Relaxed structures from a DFT study of B on Si's site next to C on Si's site in SiC (F-43m)

They can include metastable forms and reference structures, such as a clean host or a free molecule. Learned potentials proposed many of the starting structures, and made any amorphous part.

A periodic cell (BC129Si126, charge +1), relaxed in HSE06:
256
Lattice="-8.6976 8.6976 8.6976 8.6976 -8.6976 8.6976 8.6976 8.6976 -8.6976" pbc="T T T"
C 7.606 7.614 -7.607
Si 8.692 6.528 -6.515
Si 6.519 8.696 -6.52
C 5.44 7.598 -5.441
C 7.594 9.797 -5.434
C 5.304 11.971 -5.305
Si 4.355 8.67 -4.356
Si 4.346 4.348 -4.347
Si 8.7 4.346 -4.347
Si 6.527 6.514 -4.346
Si 6.52 10.863 -4.317
C 3.738 11.967 -3.739
C 3.256 3.264 -3.257
C 7.611 3.262 -3.26
C 5.438 5.434 -3.257
C 9.79 5.432 -3.26
C 3.264 7.607 -3.265
C 7.62 7.598 -3.259
C 5.467 9.738 -3.266
Si 4.347 2.178 -2.172
Si 6.528 4.348 -2.167
Si 10.876 4.346 -2.174
Si 2.167 4.35 -2.168
Si 4.35 6.518 -2.171
Si 8.708 6.515 -2.168
Si 2.192 8.719 -2.193
Si 6.542 8.668 -2.162
Si 4.442 10.897 -2.227
B 1.904 13.309 -1.905
C 3.276 9.85 -1.15
C 1.156 12.078 -1.157
C 3.146 14.053 -1.165
C 3.257 1.091 -1.085
C 11.957 1.087 -1.087
C 1.073 3.263 -1.074
C 5.436 3.263 -1.084
C 9.785 3.258 -1.085
C 3.26 5.436 -1.083
C 7.622 5.434 -1.075
C 1.099 7.63 -1.1
C 5.439 7.605 -1.082
C 7.613 9.779 -1.083
Si -0.007 0.008 0.006
Si 13.039 0.002 0.002
Si 2.171 2.178 0.005
Si 6.521 2.171 -0.002
Si 10.867 2.17 -0.003
Si 15.211 2.178 0.005
Si 4.351 4.35 0.005
Si 8.713 4.346 0.015
Si -0.015 4.358 0.014
Si 2.175 6.533 -0.007
Si 6.53 6.519 0.011
Si 0.011 8.715 -0.012
Si 4.355 8.722 -0.022
Si 2.186 10.932 -0.039
Si 4.302 13.041 -0.027
Si -0.003 13.069 0.002
Si 2.153 15.221 0
C 1.08 1.093 1.092
C 5.433 1.077 1.077
C 9.78 1.081 1.084
C 14.131 1.099 1.103
C -1.126 3.263 1.125
C 3.26 3.263 1.089
C 7.614 3.261 1.089
C 11.959 3.258 1.09
C 1.083 5.443 1.087
C 5.443 5.435 1.096
C 9.819 5.433 1.117
C -1.082 7.622 1.081
C 3.263 7.631 1.069
C 7.622 7.602 1.099
C 1.102 9.814 1.055
C 5.438 9.789 1.083
C -1.079 11.963 1.078
C 3.262 11.964 1.09
C 1.081 14.141 1.097
Si 2.17 -0.001 2.172
Si 6.522 -0.003 2.169
Si 10.858 -0.029 2.155
Si -0.006 2.178 2.183
Si 4.348 2.17 2.17
Si 8.697 2.175 2.171
Si 13.014 2.165 2.177
Si 6.534 4.347 2.187
Si 10.915 4.343 2.209
Si -2.208 4.377 2.207
Si 2.174 4.353 2.173
Si -0.003 6.531 2.17
Si 4.351 6.532 2.168
Si 8.713 6.512 2.192
Si -2.17 8.709 2.169
Si 2.175 8.714 2.158
Si 6.528 8.694 2.175
Si 0.009 10.878 2.166
Si 4.348 10.873 2.174
Si -2.173 13.047 2.172
Si 2.174 13.05 2.179
C 11.963 1.041 3.23
C 3.262 -3.259 3.263
C 1.083 -1.082 3.264
C 5.435 -1.088 3.257
C 9.778 -1.092 3.258
C 3.261 1.083 3.257
C 7.614 1.091 3.259
C 1.085 3.264 3.262
C 5.436 3.259 3.26
C 9.793 3.274 3.259
C -1.101 5.435 3.268
C 3.261 5.443 3.255
C 7.635 5.428 3.286
C -3.259 7.627 3.258
C 1.084 7.618 3.252
C 5.44 7.61 3.261
C 9.816 7.564 3.293
C -1.083 9.791 3.255
C 3.261 9.785 3.259
C -3.261 11.96 3.26
C 1.089 11.96 3.262
C 5.437 11.957 3.26
C -1.086 14.13 3.263
Si 4.352 -4.347 4.349
Si 6.529 -2.165 4.346
Si 10.868 -2.179 4.347
Si 4.35 -0.001 4.348
Si 8.718 0.025 4.341
Si 2.175 2.172 4.347
Si 6.523 2.176 4.348
Si 10.923 2.199 4.255
Si -0.001 4.348 4.348
Si 4.347 4.35 4.345
Si -2.212 6.512 4.333
Si 2.173 6.528 4.342
Si -0.012 8.692 4.343
Si 4.349 8.697 4.347
Si -2.173 10.875 4.348
Si 2.172 10.869 4.349
Si 2.175 -2.173 4.352
Si -0.003 0.002 4.355
Si 8.724 4.344 4.395
C -4.379 4.49 4.378
Si 6.528 6.52 4.35
Si 10.905 6.475 4.419
Si -4.352 8.706 4.351
C -3.392 5.342 5.306
C 7.608 -5.434 5.436
C 5.441 -3.255 5.436
C 9.78 -3.261 5.436
C 3.263 -1.086 5.437
C 7.628 -1.067 5.434
C 1.086 1.087 5.438
C 5.437 1.088 5.435
C 9.847 1.153 5.421
C -1.091 3.258 5.435
C 3.261 3.259 5.433
C 7.607 3.266 5.435
C 1.083 5.436 5.43
C 5.434 5.438 5.435
C -5.443 7.626 5.442
C -1.115 7.589 5.429
C 3.259 7.611 5.434
C 7.62 7.601 5.44
C -3.265 9.788 5.436
C 1.079 9.778 5.435
C 5.439 9.781 5.436
C 3.264 11.957 5.436
C 9.862 5.356 5.55
Si 8.691 -6.52 6.526
Si 6.524 -4.345 6.522
Si 4.354 -2.17 6.524
Si 8.703 -2.165 6.522
Si 2.176 -0.003 6.527
Si 6.538 0.016 6.522
Si 0.002 2.17 6.528
Si 4.348 2.171 6.524
Si 8.735 2.235 6.511
Si -2.21 4.343 6.479
Si 2.173 4.346 6.519
Si 6.518 4.352 6.523
Si -4.42 6.475 6.489
Si -0.01 6.52 6.512
Si 4.345 6.525 6.522
Si 8.697 6.523 6.543
Si -6.53 8.708 6.529
Si -2.195 8.682 6.516
Si 2.169 8.695 6.52
Si 6.525 8.696 6.527
Si -0.006 10.866 6.523
Si 4.35 10.87 6.522
C 7.604 -7.605 7.617
C 5.435 -5.433 7.612
C 3.267 -3.261 7.613
C 7.609 -3.255 7.613
C 1.094 -1.092 7.618
C 5.445 -1.08 7.613
C 3.262 1.081 7.618
C 7.642 1.117 7.595
C -3.26 3.274 7.602
C 1.084 3.258 7.61
C 5.435 3.262 7.608
C -1.118 5.433 7.575
C 3.259 5.432 7.605
C 7.6 5.444 7.616
C -7.618 7.62 7.617
C -3.294 7.564 7.579
C 1.078 7.605 7.603
C 5.432 7.616 7.614
C -1.1 9.773 7.605
Si 4.348 -4.35 8.697
Si 2.184 -2.178 8.707
Si 6.527 -2.167 8.7
Si 0.006 -0.007 8.707
Si 4.354 -0.005 8.709
Si -2.172 2.175 8.697
Si 2.173 2.169 8.703
Si 6.531 2.181 8.688
Si -0.016 4.346 8.681
Si 4.346 4.346 8.695
Si -2.193 6.512 8.681
Si 2.167 6.515 8.686
Si 6.514 6.528 8.702
Si -4.357 8.684 8.683
Si -0.01 8.69 8.69
C 5.429 -3.262 9.797
C 3.268 -1.108 9.812
C 1.092 1.075 9.797
C 5.441 1.094 9.78
C -1.09 3.261 9.78
C 3.259 3.262 9.784
C -3.287 5.428 9.759
C 1.074 5.434 9.773
C 5.433 5.432 9.783
C -5.441 7.601 9.774
C -1.1 7.602 9.773
C 3.258 7.598 9.774
Si 4.364 -2.186 10.908
Si 2.181 -0.016 10.891
Si 0.001 2.171 10.873
Si 4.349 2.177 10.87
Si -2.188 4.347 10.861
Si 2.166 4.348 10.866
Si -4.351 6.52 10.867
Si -0.012 6.519 10.865
Si 4.345 6.514 10.868
C -1.078 1.077 11.961
C 3.261 1.09 11.961
C 1.083 3.263 11.958
C -1.097 5.435 11.952
C 3.256 5.434 11.957
C 3.391 -3.356 12.089
Si -2.171 2.17 13.046
Si 2.171 2.178 13.048
Si -0.006 4.35 13.043
Si 0.014 -0.014 13.053
C 1.084 1.091 14.137

A periodic cell (BC129Si126, net moment 1 μB), relaxed in HSE06:
256
Lattice="-8.6976 8.6976 8.6976 8.6976 -8.6976 8.6976 8.6976 8.6976 -8.6976" pbc="T T T"
B 8.464 8.919 -8.465
C 7.675 7.719 -7.676
Si 8.704 6.576 -6.557
Si 6.525 8.714 -6.526
C 7.619 5.462 -5.461
C 5.442 7.613 -5.443
C 7.602 9.791 -5.426
Si 8.698 4.363 -4.363
Si 6.527 6.526 -4.355
Si 4.35 8.699 -4.351
C 11.963 3.26 -3.261
C 5.436 5.436 -3.266
C 9.785 5.436 -3.262
C 3.262 7.609 -3.263
C 7.608 7.61 -3.26
C 5.433 9.785 -3.259
C 3.261 11.96 -3.262
Si 2.172 4.34 -2.173
Si 6.509 4.336 -2.179
Si 10.873 4.347 -2.176
Si 4.347 6.52 -2.175
Si 8.693 6.518 -2.174
Si 2.173 8.698 -2.174
Si 6.521 8.696 -2.172
Si 4.348 10.872 -2.172
Si 2.176 13.049 -2.177
C 11.956 1.089 -1.086
C 5.407 3.23 -1.096
C 14.143 3.249 -1.082
C 1.084 3.258 -1.085
C 9.784 3.262 -1.088
C 3.258 5.431 -1.089
C 7.6 5.426 -1.088
C 1.085 7.61 -1.086
C 5.433 7.608 -1.086
C 9.784 7.607 -1.088
C 3.262 9.785 -1.084
C 1.089 11.964 -1.089
C 16.377 1.006 -0.974
Si 13.042 0.002 0.003
Si 2.111 2.091 -0.049
Si 6.512 2.166 -0.008
Si 10.87 2.177 0.003
Si 15.226 2.164 0.016
Si -0.001 4.343 0.001
Si 4.328 4.322 -0.009
Si 8.693 4.345 -0.001
Si 2.173 6.521 -0.001
Si 6.515 6.515 0
Si -0.003 8.699 0.002
Si 4.351 8.697 0.005
Si 8.698 8.695 0
Si 2.175 10.875 0
Si 0.01 13.07 -0.011
C 0.973 1.006 1.018
C 1.093 14.184 1.048
C 3.262 -1.081 1.088
C 11.957 -1.088 1.088
C 5.409 1.078 1.057
C 9.783 1.086 1.086
C 14.122 1.093 1.095
C 3.23 3.203 1.05
C -1.094 3.266 1.094
C 7.602 3.256 1.081
C 11.956 3.27 1.094
C 1.085 5.432 1.085
C 5.422 5.42 1.08
C 9.782 5.436 1.086
C -1.093 7.61 1.092
C 3.261 7.609 1.087
C 7.608 7.606 1.087
C 1.089 9.787 1.087
C 5.444 9.784 1.096
C -1.078 11.974 1.078
C 3.263 11.963 1.088
Si 2.129 -0.006 2.147
Si 4.348 -2.172 2.174
Si 8.697 -2.183 2.182
Si 6.51 -0.004 2.161
Si 10.869 -0.001 2.176
Si -0.017 2.164 2.168
Si 4.332 2.159 2.158
Si 8.693 2.173 2.17
Si 13.039 2.18 2.18
Si 2.168 4.324 2.154
Si 6.515 4.343 2.17
Si -2.179 4.354 2.179
Si 10.868 4.361 2.184
Si -0.001 6.522 2.175
Si 4.346 6.517 2.171
Si 8.696 6.522 2.174
Si -2.182 8.702 2.181
Si 2.177 8.698 2.176
Si 6.536 8.694 2.187
Si 0.002 10.88 2.168
Si 4.353 10.873 2.18
Si -2.166 13.061 2.165
Si 2.175 13.07 2.156
C 3.238 1.079 3.241
C 3.257 5.421 3.248
C 1.089 11.975 3.248
C 3.264 -3.26 3.261
C 11.963 -3.262 3.26
C 1.085 -1.085 3.268
C 5.436 -1.09 3.261
C 9.783 -1.089 3.263
C 7.601 1.086 3.253
C 11.956 1.087 3.264
C 1.082 3.249 3.251
C -3.268 3.268 3.267
C 5.425 3.252 3.25
C 9.782 3.26 3.258
C -1.092 5.44 3.264
C 7.605 5.434 3.258
C -3.28 7.615 3.28
C 1.088 7.61 3.26
C 5.436 7.607 3.261
C -1.086 9.79 3.258
C 3.267 9.785 3.267
C -3.255 11.967 3.255
Si 2.174 -2.173 4.348
Si 10.871 -2.178 4.349
Si 4.338 -0.002 4.339
Si 8.692 -0.001 4.345
Si 2.171 2.169 4.343
Si 6.517 2.175 4.344
Si 10.869 2.175 4.349
Si -0.004 4.346 4.344
Si 4.347 4.344 4.343
Si 8.695 4.347 4.342
Si 2.174 6.517 4.341
Si 6.523 6.526 4.349
Si 0.001 8.7 4.345
Si -2.173 10.877 4.344
Si 2.176 10.879 4.343
Si -4.347 13.045 4.347
Si 6.526 -2.181 4.351
Si -0.003 0.002 4.353
Si -2.181 2.18 4.355
Si -4.355 4.358 4.354
Si -2.18 6.529 4.352
Si -4.372 8.714 4.371
Si 4.358 8.696 4.358
C 5.449 -3.277 5.44
C 9.786 -3.267 5.439
C 3.264 -1.091 5.436
C 7.61 -1.089 5.436
C 1.085 1.089 5.438
C 5.43 1.087 5.429
C 9.781 1.088 5.435
C -1.095 3.27 5.438
C 3.26 3.26 5.432
C 7.609 3.265 5.434
C 1.087 5.431 5.431
C 5.436 5.438 5.433
C 9.787 5.43 5.423
C -3.283 5.46 5.438
C -1.086 7.612 5.434
C 3.261 7.607 5.433
C 7.608 7.617 5.435
C -3.258 9.787 5.431
C 1.088 9.789 5.431
C -5.434 11.958 5.434
C -1.087 11.966 5.427
C -5.532 7.724 5.531
C 5.456 9.776 5.459
Si 6.542 -4.373 6.529
Si 4.355 -2.181 6.523
Si 8.698 -2.177 6.524
Si 2.176 0 6.523
Si 6.521 0.001 6.52
Si -0.003 2.178 6.525
Si 4.354 2.182 6.521
Si 8.697 2.178 6.522
Si 2.175 4.347 6.522
Si -2.185 4.361 6.526
Si 6.54 4.373 6.522
Si 0 6.521 6.521
Si 4.348 6.524 6.523
Si -4.376 6.557 6.531
Si 8.736 6.573 6.49
C -6.498 8.689 6.497
Si -2.175 8.698 6.52
Si 2.173 8.697 6.521
Si -4.389 10.831 6.507
Si -0.001 10.875 6.518
Si 4.353 10.867 6.526
Si 6.55 8.691 6.568
C -7.331 7.651 7.331
C -5.561 9.65 7.476
C 3.266 -3.266 7.61
C 7.612 -3.266 7.612
C 5.437 -1.088 7.609
C -1.087 1.086 7.611
C 3.266 1.091 7.609
C 7.61 1.089 7.608
C -3.259 3.26 7.612
C 1.087 3.262 7.611
C 5.449 3.277 7.608
C -5.424 5.43 7.607
C -1.087 5.436 7.612
C 3.262 5.436 7.61
C 7.649 5.486 7.604
C -3.259 7.608 7.609
C 1.087 7.607 7.61
C 5.429 7.613 7.612
C -1.087 9.784 7.606
Si 4.353 -4.352 8.701
Si 2.176 -2.177 8.697
Si 6.522 -2.176 8.698
Si 4.351 0.002 8.696
Si -2.171 2.173 8.701
Si 2.179 2.178 8.697
Si 6.529 2.183 8.695
Si -4.343 4.347 8.7
Si 0 4.345 8.701
Si 4.362 4.363 8.696
Si -2.175 6.522 8.699
Si 2.173 6.518 8.701
Si -6.49 6.573 8.658
Si 6.556 6.576 8.691
Si -4.386 8.683 8.655
Si -0.001 8.695 8.696
C 5.433 -3.258 9.789
C 3.262 -1.086 9.783
C 1.09 1.087 9.784
C 5.439 1.092 9.782
C -1.082 3.256 9.792
C 3.27 3.268 9.784
C -3.259 5.434 9.789
C 1.088 5.426 9.795
C 5.46 5.462 9.775
C -1.087 7.606 9.787
Si 4.345 -2.168 10.877
Si 2.177 0 10.871
Si 0.007 2.166 10.882
Si 4.353 2.179 10.87
Si -2.171 4.343 10.879
Si 2.178 4.336 10.886
Si 4.354 6.526 10.868
C 3.259 -3.237 11.98
C 1.088 -1.089 11.956
C -1.058 1.078 11.986
C 3.266 1.09 11.955
C 1.095 3.23 11.988
C -3.251 3.252 11.97
C -1.081 5.42 11.973
Si -4.344 4.344 13.047
Si 2.166 -2.141 13.073
Si 0.041 -0.014 13.083
Si 2.19 2.133 13.086
Si -2.159 2.159 13.063
Si 0.008 4.322 13.067
C -1.051 3.203 14.165
C 1.221 0.952 14.258
Si 0.048 2.091 15.283

A periodic cell (BC129Si126, charge -1), relaxed in HSE06:
256
Lattice="-8.6976 8.6976 8.6976 8.6976 -8.6976 8.6976 8.6976 8.6976 -8.6976" pbc="T T T"
C 7.617 5.465 -5.465
C 5.465 7.617 -5.466
Si 6.53 6.53 -4.362
C 7.611 3.271 -3.271
C 5.441 5.441 -3.269
C 9.788 5.436 -3.263
C 3.271 7.611 -3.271
C 7.611 7.613 -3.263
C 5.433 9.791 -3.262
Si 8.698 2.179 -2.179
Si 2.174 4.344 -2.175
Si 6.521 4.35 -2.177
Si 10.877 4.344 -2.175
Si 4.352 6.523 -2.178
Si 8.698 6.523 -2.175
Si 2.178 8.7 -2.179
Si 6.521 8.7 -2.175
Si 4.337 10.885 -2.176
C 7.611 1.09 -1.089
C 11.961 1.086 -1.085
C 5.432 3.258 -1.09
C 9.785 3.262 -1.088
C 3.262 5.435 -1.089
C 7.609 5.435 -1.088
C 1.091 7.611 -1.088
C 5.436 7.61 -1.087
C 3.261 9.786 -1.087
C 1.086 11.963 -1.087
Si 8.698 0.002 0.002
Si 2.134 2.126 -0.019
Si 15.263 2.127 0.009
Si 6.522 2.174 0.001
Si 10.874 2.175 0.002
Si 0 4.344 -0.001
Si 4.336 4.334 -0.001
Si 8.698 4.349 0.002
Si 13.059 4.334 0.004
Si 2.177 6.523 0.002
Si 6.52 6.519 0.002
Si 0 8.7 -0.001
Si 4.349 8.699 0.001
Si 2.171 10.88 -0.004
Si 6.518 10.876 0.002
Si 4.329 13.064 -0.002
Si 2.097 15.265 -0.022
C 0.962 0.948 0.948
C 7.611 -1.089 1.09
C 11.961 -1.085 1.085
C 5.433 1.084 1.084
C 9.784 1.093 1.093
C 14.132 1.088 1.088
C 3.232 3.231 1.079
C 7.609 3.263 1.089
C 11.958 3.263 1.092
C 1.086 5.435 1.086
C 5.428 5.427 1.088
C 9.785 5.437 1.088
C -1.089 7.611 1.089
C 3.266 7.61 1.092
C 7.609 7.608 1.088
C 1.09 9.786 1.088
C 5.438 9.783 1.09
C 3.262 11.96 1.089
C 1.088 14.133 1.086
Si 2.134 -0.019 2.125
Si 15.263 0.01 2.127
Si -0.012 2.126 2.126
Si 0.014 15.26 2.125
Si 8.698 -2.179 2.179
Si 6.522 0.001 2.174
Si 10.874 0.002 2.175
Si 4.339 2.168 2.167
Si 8.698 2.188 2.188
Si 13.048 2.175 2.175
Si -2.176 4.345 2.175
Si 2.17 4.337 2.167
Si 6.525 4.35 2.182
Si 10.869 4.355 2.187
Si -0.001 6.523 2.174
Si 4.356 6.521 2.185
Si 8.697 6.523 2.184
Si 2.18 8.699 2.179
Si 6.527 8.694 2.184
Si 0 10.883 2.164
Si 4.352 10.872 2.177
Si 2.171 13.052 2.167
C 3.232 1.079 3.231
C 1.081 3.23 3.23
C 7.611 -3.271 3.27
C 1.087 -1.089 3.26
C 5.432 -1.09 3.257
C 9.785 -1.087 3.262
C -1.089 1.087 3.26
C 7.609 1.089 3.263
C 11.958 1.092 3.263
C -3.266 3.265 3.265
C 5.429 3.257 3.257
C 9.78 3.284 3.284
C -1.089 5.435 3.261
C 3.258 5.429 3.257
C 7.609 5.437 3.265
C 11.941 5.445 3.282
C -3.271 7.612 3.271
C 1.088 7.611 3.261
C 5.451 7.604 3.277
C -1.087 9.79 3.257
C 3.273 9.782 3.272
C 7.616 9.769 3.277
C -3.255 11.968 3.254
C 1.09 11.961 3.26
Si 2.174 -2.174 4.344
Si 6.521 -2.177 4.349
Si 10.877 -2.175 4.344
Si 0 -0.001 4.344
Si 4.336 -0.001 4.334
Si 8.698 0.003 4.349
Si 13.059 0.004 4.334
Si -2.176 2.175 4.345
Si 2.17 2.167 4.337
Si -0.002 4.334 4.333
Si 4.353 4.35 4.35
Si 2.177 6.521 4.346
Si 0 8.7 4.346
Si -2.176 10.876 4.344
Si 2.179 10.872 4.35
Si -4.345 13.048 4.344
Si 0.002 13.061 4.333
Si 6.525 2.182 4.35
Si 10.869 2.187 4.355
Si 8.702 4.4 4.4
Si 13.034 4.355 4.355
Si -2.18 6.523 4.352
Si 6.56 6.529 4.389
Si 10.828 6.525 4.398
Si 4.371 8.692 4.366
Si 8.692 8.66 4.39
Si 6.533 10.856 4.363
C 5.441 -3.269 5.44
C 9.788 -3.263 5.435
C 3.262 -1.089 5.434
C 7.609 -1.088 5.435
C 1.086 1.086 5.435
C 5.428 1.088 5.426
C 9.785 1.089 5.436
C -1.089 3.261 5.435
C 3.258 3.258 5.428
C 7.609 3.266 5.437
C 11.941 3.282 5.445
C -3.269 5.441 5.441
C 1.086 5.426 5.426
C 5.436 5.435 5.434
C -1.087 7.611 5.434
C 3.263 7.608 5.437
C -3.263 9.786 5.435
C 1.088 9.786 5.435
C -5.435 11.96 5.433
C 3.272 11.951 5.441
C 7.617 -5.465 5.465
C 9.709 5.534 5.534
C 7.681 7.539 5.512
C -5.466 7.617 5.464
C 5.477 9.765 5.468
Si 6.53 -4.362 6.53
Si 4.352 -2.177 6.523
Si 8.698 -2.175 6.523
Si 2.177 0.002 6.523
Si 6.52 0.002 6.519
Si -0.001 2.174 6.523
Si 4.356 2.185 6.521
Si 8.697 2.184 6.523
Si 2.177 4.346 6.52
Si -2.18 4.352 6.523
Si 6.56 4.389 6.528
Si 10.828 4.398 6.525
Si -4.368 6.53 6.53
Si 0 6.519 6.519
Si 4.358 6.523 6.523
Si -2.177 8.698 6.523
Si 2.177 8.697 6.523
Si -4.359 10.863 6.524
Si 4.368 10.856 6.529
B 8.67 6.569 6.569
Si 6.598 8.645 6.558
C 7.681 5.512 7.539
C 5.465 -5.465 7.617
C 9.785 -5.438 7.609
C 3.271 -3.271 7.611
C 7.611 -3.262 7.612
C 1.091 -1.088 7.611
C 5.436 -1.087 7.61
C -1.089 1.089 7.611
C 3.266 1.092 7.609
C 7.609 1.088 7.608
C -3.271 3.271 7.612
C 1.088 3.261 7.61
C 5.451 3.277 7.604
C -1.087 5.435 7.611
C 3.263 5.437 7.608
C -5.466 5.464 7.617
C -3.263 7.611 7.611
C 1.087 7.609 7.609
C 5.436 7.61 7.609
C -5.448 9.772 7.604
C 9.597 7.67 7.67
C 7.735 9.652 7.734
Si 6.598 6.558 8.645
Si 2.178 -2.179 8.7
Si 6.521 -2.175 8.7
Si 0 0 8.7
Si 4.349 0.002 8.699
Si 2.18 2.179 8.699
Si 6.527 2.184 8.693
Si 0 4.346 8.7
Si 4.371 4.366 8.692
Si 8.692 4.39 8.66
Si -2.177 6.523 8.698
Si 2.177 6.523 8.697
Si -4.36 8.694 8.694
Si 4.357 8.694 8.693
C 8.691 8.668 8.668
C 7.735 7.735 9.652
C 7.609 -5.438 9.784
C 5.433 -3.262 9.79
C 3.261 -1.087 9.786
C 1.09 1.088 9.786
C 5.438 1.091 9.783
C -1.087 3.257 9.79
C 3.273 3.272 9.782
C 7.616 3.277 9.769
C -3.263 5.435 9.786
C 1.088 5.435 9.786
C 5.477 5.468 9.765
C -5.448 7.604 9.772
Si 4.337 -2.175 10.885
Si 2.171 -0.004 10.88
Si 6.518 0.002 10.875
Si 0 2.164 10.883
Si 4.352 2.178 10.872
Si -2.176 4.344 10.876
Si 2.179 4.35 10.872
Si 6.533 4.363 10.855
Si -4.359 6.524 10.863
Si 4.368 6.529 10.855
C 1.086 -1.086 11.963
C 3.262 1.089 11.96
C -3.255 3.254 11.968
C 1.09 3.26 11.961
C -5.435 5.433 11.96
C 3.272 5.441 11.95
Si -4.345 4.344 13.048
Si 4.329 -0.002 13.064
Si 2.171 2.168 13.052
Si 0.002 4.333 13.06
C 1.088 1.086 14.133
Si 2.097 -0.022 15.264
Si 0.014 2.125 15.26
